DFT results

Task: estimate the DFT (r2SCAN) result for ZrSiSb (P4/nmm).
Answer: Drude plasma energy ħΩ_p 4.36 eV, rms electron group velocity at EF 6.73 ×10⁵ m/s, ρλ 18.2 ×10⁻¹⁶ Ω m², smallest principal plasma frequency 2.54 eV, largest principal plasma frequency 5.03 eV and ρλ product along the best axis 13.8 ×10⁻¹⁶ Ω m²

Q: What does DFT (r2SCAN) give for TaPd6Te (P4/mmm)?
A: The abs. cross section per particle volume (small sphere in water, 400–700 nm) is 11 μm²/μm³ and the abs. cross section per particle volume (small sphere in water, 700–1350 nm) is 4.2 μm²/μm³.